* Ac2TiVS6 [P21/c]: r²SCAN+SOC magnetic anisotropy energy 0.015 meV per magnetic atom